| compound | system | method | remark | result |
|---|---|---|---|---|
| a-InGaZnO$_{4}$ cooled at a rate of 3 × 10¹² K/s | O atom (bonded to 2 In and 1 Ga; 3.97 Å from the defect) at interstitial H (charge +1; as a hydroxyl; nearest metals Zn at 2.4 Å, Zn at 2.5 Å, In at 2.7 Å, Ga at 2.7 Å and Zn at 2.8 Å) | r2SCAN meta-GGA | such values missed their lab check; a learned potential made the glass; includes a lasting rearrangement of the glass | ¹⁷O C_Q 5.27 MHz; electric field gradient asymmetry parameter 0.53 |
| amorphous In-Ga-Zn oxide (In:Ga:Zn = 2:1:2) | O atom (bonded to 3 In; 3.11 Å from the defect) at an O vacancy (charge 0; the missing O was bonded to 3 In and 1 Ga; nearest metals Ga at 1.6 Å, In at 1.9 Å, In at 2.4 Å, In at 2.4 Å and Ga at 3.5 Å) | HSE06 on r2SCAN geometries | such values missed their lab check; a learned potential made the glass | ¹⁷O C_Q 6.51 MHz |
| amorphous multicomponent oxide with In, Ga and Zn cations in a mole ratio of 10:1:1 | O atom (bonded to 3 In; 3.78 Å from the defect) at an O vacancy (charge +2; the missing O was bonded to 3 In; nearest metals In at 2.4 Å, In at 2.6 Å, In at 2.9 Å, In at 2.9 Å and Zn at 3.2 Å) | LAK on r2SCAN geometries | such values missed their lab check; a learned potential made the glass | ¹⁷O C_Q 4.71 MHz |
| amorphous multicomponent oxide with In, Ga and Zn cations in a mole ratio of 1:3:2 | O atom (bonded to 1 In, 1 Ga and 2 Zn at 1.91 to 2.20 Å), defect-free, melt-quenched sample 7 | LAK on r2SCAN geometries | such values missed their lab check; a learned potential made the glass | ¹⁷O C_Q -2.96 MHz |